O-vacancy defect near the interface between Al2O3 and Al0.25Ga0.75N(0001), 0.8 Å deep in a-Al2O3 on Ga-face Al0.25Ga0.75N (0001), interface 1 by r²SCAN (remark: one site in one model; a metastable level in HSE06; a nearby site is lower; a lower state of another sort isn't counted; a lower structure may be missing; the same calculation in HSE06 missed its lab check) → E(+2/+1) − E_V, with E_V of Al0.25Ga0.75N 1.76 eV
N vacancy near the Si3N4/polar-Al0.25Ga0.75N interfaces, 2.3 Å from the N-face Al0.25Ga0.75N (000-1) interface (interface 2) into the amorphous Si3N4, bonded to 3 Si by r²SCAN (remark: one site in one model; one charge is only metastable; the defect moves or rebonds away from this site; not converged with the cell's size; the same calculation in HSE06 missed its lab check) → E(-1/-2) − E_V, with E_V of Al0.25Ga0.75N 4.79 eV, E(-1/-3) − E_V, with E_V of Al0.25Ga0.75N 4.17 eV
Ga DB backed by three N atoms near the interface of SiO2 with the polar faces of Al0.25Ga0.75N, within Al0.25Ga0.75N at 0.6 Å from interface 1, formed by SiO2 and the metal-polar (0001) surface of Al0.25Ga0.75N by HISS (remark: one site in one model; the same calculation in HSE06 failed its lab check on Si and SiC) → E(+1/0) − E_V, with E_V of Al0.25Ga0.75N 3.58 eV, E(0/-1) − E_V, with E_V of Al0.25Ga0.75N 4.25 eV